Computed values

strontium rhodium indium silicide Sr$_{2}$Rh$_{5}$InSi$_{2}$ (space group P4/mbm)
functional: r2SCAN
elastic constant (C11): 140 GPa
elastic constant (C12): 127 GPa
elastic constant (C13): 88.4 GPa
elastic constant (C33): 165 GPa
elastic constant (C44): 55.1 GPa
elastic constant (C66): 54.3 GPa

intermetallic Rh$_{3}$Ir$_{7}$ (space group C2/m)
functional: r2SCAN
elastic constant (C46): 1.2 GPa